Computed values

With r2SCAN with HSE06 band edges, we obtain for Na on the Si site (Na<sub>Si</sub>) in 4H-SiC (at the 2a Wyckoff position, CN = 4 (C), d<sub>avg</sub> = 1.88 Å, growth conditions most favourable for incorporation, Δμ(Na) = 0 eV, Δμ(Si) = -0.59 eV, zero = pure element) (remark: not converged with the cell's size; an unsure finite-size correction; not checked against measurements) a formation energy in the -3 charge state with the Fermi level at the valence band maximum of 12.31 eV.